## α-PdCl2 (110) surface, ligand transfer Cl* + Hacac → acac* + HCl, which hands acac to a top Pd atom (originally bonded to 4 Cl), 1.55 nm² surface cell
RPBE//r2SCAN+rVV10 results
remark: not checked against measurements
adsorption energy before reaction (negative if bound): 0.37 eV
reaction energy before product desorption, relative to the separated reactants: 2.08 eV
reaction energy from the separated reactants to the separated products, in the surface's lowest form found: 1.32 eV

## clean AlN(10-10) slab, reaction PH3(g) → PH2* + H* (dissociative adsorption; PH2 goes to the Al atom and H to the N atom) at two bonded surface atoms (bare Al and bare N), 1.23 nm² supercell
rev-vdW-DF2//r2SCAN+rVV10 results
remark: not checked against measurements
reactant adsorption energy (negative if bound): -1.08 eV
ΔE from reactants at infinite separation to product: -2.32 eV

## fluorinated α-Al2O3(0001) with 15.3 F/nm², ligand transfer F* + SiCl4 → Cl* + SiFCl3, which hands Cl to a top Al atom (originally bonded to 3 O and 3 F; already with 2 Cl in place of as many F), 1.37 nm² surface cell
ωB97M-V//r2SCAN+rVV10 results
remark: not checked against measurements
adsorption energy before reaction (negative if bound): -0.38 eV

## Cl-terminated Si0.5Ge0.5(100)-(2×1) surface with one Cl per dimer atom, etch step (*Si)SiCl3 + Cl(g) → *Si• + SiCl4(g) (Cl• breaking the last Si-Si back bond; once the site has reacted with 2 Cl2), Si site with initial bonds d(Si–Cl) = 2.05, 2.06 and 2.06 Å, d(Si–Si) = 2.46 Å, A_cell = 1.22 nm²
RPBE//r2SCAN+rVV10 results
remark: not checked against measurements; includes the strain of a crowded layer; one random arrangement of the alloy; without the halogen atom's spin-orbit coupling
adsorption energy before reaction (negative if bound): -0.17 eV
ΔE (separated reactants → separated products): -5.41 eV
reaction energy before product desorption, relative to the separated reactants: -5.20 eV

## α-cristobalite SiO2(101) with 4.9 Q3 silanols (single Si-OH) per nm², reaction O-SbCl2* + H → O-SbCl* + HCl (ligand's removal by a hydrogen atom; following O-H* + SbCl3 → O-SbCl2* + HCl; the grafted Sb is bonded to one O of the surface), 1.63 nm² surface cell
RPBE//r2SCAN+rVV10 results
remark: not checked against measurements
adsorption energy before reaction (negative if bound): 0.08 eV
energy of the separated products relative to the separated reactants: -0.90 eV
energy of reaction from isolated reactants to isolated products, at the best site identified: -1.04 eV
reaction energy ΔE, separated reactants → adsorbed products (before desorption): -0.99 eV
desorption energy of the volatile product: 0.08 eV

## silicon (100)-(2×1) surface, dimer dangling bonds each saturated by one H, reaction Si-H* + VCl4 → Si-VCl3* + HCl (ligand exchange on a hydrogen-ended surface), 1.18 nm² surface cell
rev-vdW-DF2//r2SCAN+rVV10 results
remark: not checked against measurements
adsorption energy before reaction (negative if bound): -0.37 eV
energy of the separated products relative to the separated reactants: 0.60 eV
reaction energy ΔE, separated reactants → adsorbed products (before desorption): 0.47 eV
desorption energy of the volatile product: 0.13 eV

## bare (001) surface of monoclinic ZrO2, etch step NF3(g) → F (on 2 Zr) + NF2 (near the surface, with no covalent bond to it) (NF3 breaking its N-F bond), 1.07 nm² surface cell
RPBE//r2SCAN+rVV10 results
remark: not checked against measurements; the surface is metastable, as it has a lower form
adsorption energy before reaction (negative if bound): 0.23 eV
reaction energy ΔE_r from the isolated reactants to the product: -0.14 eV

## uncovered Co(0001) surface, reaction NH3 → NH2* + H* (dissociative adsorption), 0.84 nm² surface cell
rev-vdW-DF2//r2SCAN+rVV10 results
remark: not checked against measurements
adsorption energy before reaction (negative if bound): -0.89 eV
overall reaction energy, from the separated reactants to the product: -0.77 eV
reaction energy for the lowest-energy site found, from separated reactants to product: -0.83 eV

## TiN(100) surface without adsorbates, reaction CoCp2 → Co(C5H5)* + C5H5* (dissociative adsorption), 1.16 nm² surface cell
RPBE//r2SCAN+rVV10 results
remark: not checked against measurements; its electronic state is in doubt
adsorption energy before reaction (negative if bound): 0.28 eV
overall reaction energy, from the separated reactants to the product: 0.10 eV

## Ge(100)-(2×1) slab fully I-capped at the dimers, one I per dimer atom, etch step (*Ge)2(*GeI)GeI + Cl2(g) → (*Ge)2GeICl + *GeICl (Cl2 breaking the Ge-Ge dimer bond), 1.28 nm² surface cell
RPBE//r2SCAN+rVV10 results
remark: not checked against measurements
adsorption energy before reaction (negative if bound): 0.08 eV
reaction energy ΔE_r from the isolated reactants to the product: 0.88 eV
energy of reaction at the most stable site found, referenced to the separated reactants: 0.49 eV

## otherwise clean (110)-oriented InAs surface, reaction PH3(g) + Cl* → PH2* + HCl(g) (exchange with a surface group; the molecule's H atom bonds to the surface group's Cl atom, and the rest of the molecule stays on the surface) at a surface In atom, H on an adjacent As, 1.57 nm² surface cell
ωB97M-V//r2SCAN+rVV10 results
remark: not checked against measurements
adsorption energy before reaction (negative if bound): -0.91 eV
energy of the separated products relative to the separated reactants: 1.07 eV

## BaF2(111), ligand transfer F* + AlCl(CH3)2 → CH3* + AlFCl(CH3), which hands CH3 to a top Ba atom (originally bonded to 7 F), 1.48 nm² cell
HSE06-D3(BJ)//r2SCAN+rVV10 results
remark: not checked against measurements
adsorption energy before reaction (negative if bound): -2.26 eV
ΔE (separated reactants → separated products): 1.15 eV
reaction energy before product desorption, relative to the separated reactants: -1.26 eV
energy to desorb the gaseous product: 2.42 eV